DFT results

adsorbed CHCCHCO on Ru(10-11) by rev-vdW-DF2 => shortest bond from adsorbate C to surface Ru 2.02 Å, shortest bond from adsorbate O to surface Ru 2.09 Å, longest C-H bond length within the adsorbate 1.10 Å, longest C-C bond length within the adsorbate 1.43 Å, C-O bond length within the adsorbate 1.37 Å